Calculated properties

Q: What does scalar-relativistic r²SCAN give for an isolated system of one neutral zirconium atom and one neutral tantalum atom (screened-to-unscreened ratio of the internuclear potential, for the lowest state found) (remark: not checked against measurements; r2SCAN's free Zr atom has a configuration that isn't the lowest in CCSD(T); lacks spin-orbit coupling, which matters here)?
A: The screening function at r = 1.8 Å is -5.98e-06 and the screening function at r = 2 Å is -0.000129.

Q: What does optB88-vdW//rev-vdW-DF2 give for cyclo[CH(O)CHCHCHCH]* + * → cyclo[CCH(O)CHCHCH]* + H* over Rh(211) (remark: not checked against measurements)?
A: The energy change of the surface reaction, each species adsorbed on its own is 0.14 eV.

Task: estimate the LAK on r²SCAN geometries result for an O atom (neighbours Ga at 1.83 Å (which has 4 O), In at 2.12 Å (4 O), In at 2.18 Å (6 O); 4.22 Å from the defect) at an O vacancy holding one H (charge 0; as H on metal; the missing O was bonded to 1 In, 1 Ga and 1 Zn; nearest metals Zn at 1.9 Å, Ga at 1.9 Å, In at 2.2 Å, Ga at 3.3 Å and Ga at 3.8 Å) in amorphous In-Ga-Zn oxide (In:Ga:Zn = 3:2:1) (remark: not checked against measurements; a learned potential made the glass; this form is never the stable one in HSE06).
Answer: isotropic hyperfine interaction constant of the ¹⁷O nucleus -84.0 MHz, ¹⁷O hyperfine principal value (smallest in magnitude) -70.0 MHz, principal ¹⁷O hyperfine coupling constant of intermediate magnitude -70.0 MHz and ¹⁷O hyperfine coupling Azz (largest-magnitude principal value) -113 MHz

Task: estimate the HSE06 on r²SCAN+rVV10 geometries result for a (001) superlattice of rutile TiO2 and GeO2 (7 and 1 cation planes in turn, stress-free, space group C2/m) (remark: not checked against measurements).
Answer: calculated band-gap energy 3.40 eV

Q: What does PBEsol on HSE06 geometries give for Li on Zn's site next to Si on Ga's site in InGaZnO4 (P2/m) (Ga and Zn ordered in rows, charge +1, spin 1/2, about C1 symmetry, nucleus: O with 1 Ga at 1.92 Å, 1 Li at 2.02 Å and 1 Zn at 2.03 Å, with the most spin)?
A: The isotropic hyperfine parameter a for ¹⁷O is -24.0 MHz, the anisotropic ¹⁷O hyperfine coupling constant b (A∥ = a + 2b) is -83.4 MHz, the ¹⁷O quadrupolar coupling constant CQ is -7.45 MHz and the spin density integrated over the atom's Voronoi cell is 0.561 electrons.

Task: estimate the LAK on r²SCAN geometries result for an In atom (bonded to 5 O; 3.97 Å from the defect) at an O vacancy holding one H (charge -1; as H on metal; the missing O was bonded to 3 In; nearest metals In at 1.7 Å, In at 2.1 Å, In at 2.3 Å, Ga at 3.0 Å and Zn at 3.1 Å) in amorphous InGaZnO_x (In/Ga/Zn molar ratio 4/2/3) (remark: such values missed their lab check, which had only other elements; a learned potential made the glass; it may ionize in a larger cell; metals trap two of the electrons, and in HSE06 such forms are almost never as stable as charge +1).
Answer: ¹¹⁵In NMR quadrupolar coupling parameter C_Q -260 MHz

Q: What does RPBE give for normal In-O bond near the interface of a-Al2O3 on a-InGaZnO4 (2.0 Å into the amorphous InGaZnO4 from interface 1, total charge 0, reaction: In-O + NH3 → In-NH2 + H-O) (remark: one path at one site in one model; the bonds that change differ from those named; an end point may not be fully relaxed; the path dips below its end; not checked against measurements)?
A: The EFS relative to neutral site + NH3(g) is 1.48 eV.

Task: estimate the PBEsol result for Sc-substituted rutile TiO2 (8-f.u. supercell, 2 Sc_Ti, 1 oxygen vacancy) (most stable of the arrangements considered, (001) epilayer, 0% equibiaxial strain, symmetry Imm2, ideal rutile lattice directions, a no longer than b) (remark: the same calculation in r2SCAN+rVV10 missed its lab check; r2SCAN+rVV10 missed a lab check of how strain shifts anatase's soft mode; undoped rutile TiO2 comes out much too soft).
Answer: frequency of the soft mode polarized along a 216 cm^-1, ω_soft (E ∥ b) 216 cm^-1, c-axis soft-mode frequency 258 cm^-1, soft-mode dielectric strength normalised to the sum over all polar phonons (E ∥ a) 0.49, soft-mode fraction of the ionic dielectric tensor component ε_ion,bb 0.49 and soft-mode fraction of the ionic dielectric constant along c 0.31

Q: What does rev-vdW-DF2 give for Al(CH3)ClF on Al-terminated RuAl(100)?
A: The closest Al(ads)–Ru(surf) contact is 2.57 Å, the shortest aluminum-aluminum bond from adsorbate to surface is 2.70 Å, the closest Cl(ads)–Al(surf) contact is 2.41 Å, the closest F(ads)–Al(surf) contact is 1.87 Å, the d(Al–C) in the adsorbate is 1.97 Å and the d(C–H) in the adsorbate is 1.10 Å.

Task: estimate the PBEsol ΔSCF on r²SCAN+rVV10 geometries result for a surface O atom (bonded to Ir, and to C of the adsorbate; 0.8 Å above the adsorbate-free surface's top heavy atom) beside intact adsorbed pyrrole on Ir(111), with a quarter layer of O in fcc hollows (2×2) (coverage 0.98 per nm²) (remark: its lab check passed, but had no case like this; a bond of the surface opens).
Answer: O 1s BE (vs. EF, one-point calibration to experiment) 530.30 eV

Q: What does ωB97M-V//r²SCAN+rVV10 with a CCSD(T) cluster correction give for the reaction Si2H6(g) → SiH3* + SiH3* (dissociative adsorption) at the two atoms of one dimer (bare Si and bare Si) on Si(001)-2×1 with H background coverage around the reaction site and one Ge atom just beneath that site (in-plane supercell area 2.36 nm²) (remark: not checked against measurements)?
A: The adsorption energy before reaction (negative if bound) is -0.46 eV and the reaction energy with the separated reactants as the zero of energy, to the product is -2.77 eV.

Task: estimate the r²SCAN on HSE06 geometries result for Zn_In-V_In in bixbyite In2O3 (charge -1, spin 1/2, on the In site with 6 O at a mean 2.18 Å and the In site with 6 O at a mean 2.19 Å, about C1 symmetry, nucleus: Zn with 5 O at 2.04 to 2.17 Å, part of the defect, 2.73 Å from the atom with the most spin) (remark: the isotropic part lacks core polarization).
Answer: isotropic part of the zinc-67 hyperfine coupling -2.49 MHz and axial hyperfine parameter b(⁶⁷Zn) (where A∥ = a + 2b) 0.37 MHz

Task: estimate the rev-vdW-DF2//r²SCAN+rVV10 result for the removal of one surface atom as AlF3(g) on rearranged configuration of a-Al2O3 with surface OH after HF adsorption at 7.2 molecules/nm² (1.11 nm² slab cell) (remark: not checked against measurements; a rebuilt layer, which a real surface needn't reach; an upper bound; one patch of a glass that a learned potential made).
Answer: removal energy at the easiest site found, with any ligands taken from the surface 2.88 eV

Q: What does RPBE on r²SCAN geometries give for dissolved Ag in TaC (Fm-3m) (rich limits set by the pure elements or spontaneous vacancies, ignoring other compounds) (remark: not checked against measurements)?
A: The Q_int (equilibrium, Ta-rich, from the most stable site) is 8.46 eV and the Q_int (equilibrium, C-rich, from the most stable site) is 8.87 eV.

Q: What does r²SCAN+rVV10 give for In- and Ta-codoped o-Hf0.5Zr0.5O2 (Pca2₁), In at 3.12% and Ta at 3.12% of the cation sublattice (stress-free, one SQS (Hf15Zr15InTaO64), homogeneous switching, polar layers become spacers and spacers become polar) (remark: another path to the same state is lower)?
A: The saddle-point volume per cation site is 35.68 Å3 and the calculated band-gap energy (at the transition state) is 4.65 eV.

Q: What does PBEsol on r²SCAN+rVV10 geometries give for a rutile-type TiO2–SnO2 superlattice with (110) interfaces (alternating 2 and 2 cation layers, zero stress, space group P-1, ideal rutile axes with a ≤ b) (remark: this method missed its lab check)?
A: The aa component of the electronic dielectric tensor is 5.26, the high-frequency dielectric constant along b is 5.18 and the electronic (ion-clamped) permittivity along c is 6.25.

Q: What does r²SCAN+rVV10 give for 12.5% Ce-substituted monoclinic HfO2, P21/c, with dopant layers occupying successive neighbouring cation planes perpendicular to c of the polar phase (fully relaxed Hf28Ce4O64 supercell)?
A: The monoclinic β angle is 98.9 deg and the crystal volume per cation-sublattice site is 35.27 Å3.

Q: What does HSE06 ΔSCF on r²SCAN+rVV10 geometries give for a Si atom (in C3H9Si; bonded to 3 C, and to O of the surface) of reacted SiMe3Cl (split into C3H9Si (on O) and Cl (on Ti)) on clean (101) face of TiO2 in the anatase structure (θ = 0.86 nm⁻²) (remark: not checked against measurements; other products may be lower)?
A: The Si 2p3/2 photoelectron line shift in binding energy, with Si coordinated to 3 C and one Cl in TMCS vapor set to zero is -0.60 eV.

Task: estimate the HSE06 result for V_Ga in monoclinic Ga2O3 (Ga site in a shell of 4 O, mean radius 1.84 Å, charge states -2 and -3 with net moments of 1 μB and 0 μB respectively, the -3 state being metastable) (remark: one charge is never the lowest (negative U); an unsure charge correction; such values missed their lab check).
Answer: lattice relaxation energy in charge state -2, starting from the relaxed structure of charge state -3 1.23 eV, Huang–Rhys factor S for relaxation in charge state -2 from the geometry of charge state -3 30, effective vibrational quantum ħΩ at charge -2 along the generalized coordinate Q between charge states -2 and -3 36 meV, lattice relaxation energy in charge state -3, starting from the relaxed structure of charge state -2 1.31 eV, Huang–Rhys factor S for relaxation in charge state -3 from the geometry of charge state -2 29 and effective vibrational quantum ħΩ at charge -3 along the generalized coordinate Q between charge states -2 and -3 40 meV

Q: What does r2SCAN give for Si segregant at the Σ11 (113)[1-10] STGB in fcc Cu (on the most open Cu site of the GB, 1 solute/0.85 nm²) (remark: this method missed its lab check)?
A: The ΔE_seg (bulk Cu substitutional reference, negative = exothermic segregation) is -0.02 eV.

Q: What does ωB97M-V//ωB97X-D3(BJ) give for the gas-phase dissociative electron attachment e⁻ + AlMe2(NHtBu) → AlMe2⁻ + NHtBu (remark: not checked against measurements)?
A: The 0 K thermochemical limit for the reaction is 3.54 eV.

Q: What does CCSD(T)//ωB97X-D3(BJ) give for the gas-phase dissociation SiH2(AsH3) → SiH(AsH3) + H (remark: not checked against measurements)?
A: The energy required to break the bond at T = 0 K is 3.21 eV.

Q: What does r2SCAN give for an O atom (bonded to 2 In and 1 Ga; 3.87 Å from the defect) at an O vacancy (charge +2; the missing O was bonded to 4 In; nearest metals In at 2.2 Å, In at 2.2 Å, In at 2.7 Å, In at 3.4 Å and In at 3.7 Å) in amorphous InGaZnO_x (In/Ga/Zn molar ratio 4/1/1) (remark: such values missed their lab check; a learned potential made the glass; includes a lasting rearrangement of the glass)?
A: The ¹⁷O C_Q is 4.08 MHz and the electric-field-gradient (EFG) asymmetry η is 0.56.

Task: estimate the r2SCAN result for B substituting for Si at the C-core basal-plane 30° Shockley partial in SiC (P63mc, #186) (4H polytype, Burgers vector 1/3⟨1-100⟩, line along ⟨11-20⟩, glide plane (0001), core structure: glide set, with its core atoms paired along the line, one defect per 12.3 Å of line) (remark: this method missed its lab check in Si).
Answer: Eb to the dislocation (Eb > 0 attractive), EF − E_VBM = 0.44 eV 0.30 eV and Eb to the dislocation (Eb > 0 attractive), EF − E_VBM = 1.85 eV 0.28 eV